First-principles data

r²SCAN+rVV10 predicts that Sr15LaBi12Br4 (C2221) (remark: the magnetic order is undecided) has a net spin moment of 0.03 μB/atom.
r²SCAN predicts that KGaO2 (Pna21) has a net spin moment of 0.00 μB/atom.
r²SCAN gives AsNaO7P2 (P1) a net spin moment of 0.00 μB/atom.
r²SCAN+U gives orthorhombic CuO6Ta2 (remark: the magnetic order is undecided) a net spin moment of 0.00 μB/atom.